## ZnNb2Se4 (C2/m)
r²SCAN results
elastic stiffness C46: -2.1 GPa

## C11H17NO9Zn (P1)
r2SCAN+rVV10 results
elastic stiffness C24: -0.7 GPa
elastic stiffness C25: -1.8 GPa
elastic stiffness C26: -8.1 GPa
elastic stiffness C34: 0.7 GPa
elastic stiffness C35: 2.0 GPa
elastic stiffness C36: -2.1 GPa

## YCuGa2 (Cmmm)
r²SCAN results
elastic stiffness C11: 188 GPa
elastic stiffness C12: 68.4 GPa
elastic stiffness C13: 39.8 GPa
elastic stiffness C22: 158 GPa
elastic stiffness C23: 82.1 GPa
elastic stiffness C33: 138 GPa

## Y2Zn4GaAl3 (P-4m2)
r²SCAN results
elastic stiffness C11: 146 GPa
elastic stiffness C12: 42.7 GPa
elastic stiffness C13: 62.2 GPa
elastic stiffness C33: 137 GPa
elastic stiffness C44: 56.9 GPa
elastic stiffness C66: 55.7 GPa

## Sc3Ir2In (P4/mmm)
r²SCAN results
elastic stiffness C11: 243 GPa
elastic stiffness C12: 53.1 GPa
elastic stiffness C13: 77.2 GPa
elastic stiffness C33: 140 GPa
elastic stiffness C44: 66.6 GPa
elastic stiffness C66: 57.8 GPa

## CaFeRuSi2 (I-4m2)
r²SCAN results
elastic stiffness C11: 203 GPa
elastic stiffness C12: 92.4 GPa
elastic stiffness C13: 83.2 GPa
elastic stiffness C33: 178 GPa
elastic stiffness C44: 76.2 GPa
elastic stiffness C66: 89.0 GPa

## CaAgF3 (Pnma)
r²SCAN results
elastic stiffness C44: 13.3 GPa
elastic stiffness C55: 29.2 GPa
elastic stiffness C66: 19.1 GPa

## Ti3TaZn2 (Pmmm)
r²SCAN results
elastic stiffness C44: 108 GPa
elastic stiffness C55: 68.9 GPa
elastic stiffness C66: 83.9 GPa